First-principles data

crystal  symmetry  system  method  result
Y₃Pd₂  R3̄  -  DFT-LDA  formation energy from the elements -0.7 eV per atom
Hf2Cr2C3  C2/m  no spin  DFT (r2SCAN)  formation energy from the elements -0.5 eV per atom
KCuSe  P6₃/mmc  -  Boltzmann equation in r²SCAN+rVV10  fractional contribution of intermode tunnelling to κ_ph at T = 300 K from the phonon Boltzmann equation in r2SCAN 3.16 %; κ_L,max/κ_L,min at 300 K (r2SCAN, BTE) 2.34; smallest eigenvalue of the κ_L tensor at 300 K (r2SCAN-BTE) 1.73 W/mK; r2SCAN Boltzmann-equation mean phonon linewidth relative to frequency at 300 K 2.40 %; average κ_L at 300 K (BTE, r2SCAN) 3.27 W/mK
Nb2Ru6B  Fm-3m  -  isotropic Eliashberg theory in r²SCAN  isotropic Eliashberg T_c (r2SCAN, SOC-corrected where applicable) 0.7 K
MgGa₂GeN₄  Pmn2₁  -  hybrid DFT (HSE06)  magnetic moment per atom 0.0 μB per atom
tetradymite-type Sb2Te2Se  R-3m  -  r²SCAN with independent particles and G0W0's gap  photovoltaic efficiency limit for an absorber thickness of 100 nm 6.5 %
CuGa₃As₂Te₂  P4̄m2  -  DFT (r2SCAN)  density 5.64 g/cm³; decomposition energy (negative if stable) 16 meV per atom; cohesive energy E_c 3.22 eV per atom
HgGa₄Sb₄Te  R3m  -  DFT (r2SCAN)  formation energy from the elements -0.2 eV per atom